| crystal | symmetry | system | theory | result |
|---|---|---|---|---|
| LaBiAl2O6 | P4/mmm | on the lattice of LaYAl2O6 | DFT (PBE) | mean distance to the nearest neighbour 2.035 Å; mean distance from the Bi site to its 12 nearest neighbours 2.662 Å |
| SnMoS$_4$ | P2$_1$/m | -1.5% biaxial strain parallel to (001), zero out-of-plane strain | PBE+D3(BJ) | mean distance to the nearest neighbour 2.469 Å; shortest distance from Mo to its first shell of neighbours 2.397 Å; longest distance from Mo to its first shell of neighbours 2.886 Å |
| TaZrC | P3m1 | fixed TaVC cell | DFT (r2SCAN) | mean distance to the nearest neighbour 2.123 Å; mean distance from the Zr site to its 3 nearest neighbours 2.176 Å |
| Ru | Fm-3m | - | DFT (PBE) | mean distance to the nearest neighbour 2.694 Å; lattice constant a 3.809 Å; mean distance from the Ru site to its 12 nearest neighbours 2.694 Å |
| CdSn$_3$O$_4$ | - | two-dimensional (2D) nanosheet, fixed PbSn$_3$O$_4$ cell | DFT (PBEsol) | mean distance to the nearest neighbour 2.185 Å; height between the outermost atoms 2.297 Å; mean distance from the Cd site to its 4 nearest neighbours 2.166 Å |
| InN | - | +3% biaxial strain parallel to (0001), zero out-of-plane strain | DFT (PBEsol) | mean distance to the nearest neighbour 2.194 Å; shortest distance from In to its first shell of neighbours 2.194 Å; longest distance from In to its first shell of neighbours 2.201 Å |
| Mo$_6$C$_5$ | C2/m | +1.6% biaxial strain parallel to (001), zero out-of-plane strain | DFT (PBE) | mean distance to the nearest neighbour 2.069 Å; shortest distance from C to its first shell of neighbours 1.974 Å; longest distance from C to its first shell of neighbours 2.283 Å |
| Ta$_4$MnS$_8$ | P6$_3$/mmc | +2.4% biaxial strain parallel to (0001), zero out-of-plane strain | DFT (PBE) | mean distance to the nearest neighbour 2.497 Å; shortest distance from S to its first shell of neighbours 2.471 Å; longest distance from S to its first shell of neighbours 2.543 Å |
| SbB$_5$N$_6$ | R32 | fixed AlB$_5$N$_6$ cell | PBE+D3(BJ) | mean distance to the nearest neighbour 1.477 Å; mean distance from the Sb site to its 3 nearest neighbours 1.972 Å |
| Hf3ZrSe8 | - | sheet, +0.75% biaxial strain in its plane | DFT (PBE) | mean distance to the nearest neighbour 2.692 Å; height between the outermost atoms 3.127 Å; shortest distance from Hf to its first shell of neighbours 2.690 Å; longest distance from Hf to its first shell of neighbours 2.694 Å |
| Cu$_3$GeO$_4$ | C2/m | fixed Sn$_3$GeO$_4$ cell | rev-vdW-DF2 | mean distance to the nearest neighbour 1.949 Å; mean distance from the Cu site to its 4 nearest neighbours 1.939 Å |
| BO$_2$N | Pmm2 | fixed BC$_2$N cell | DFT (PBEsol) | mean distance to the nearest neighbour 1.415 Å; mean distance from the O site to its 4 nearest neighbours 1.721 Å |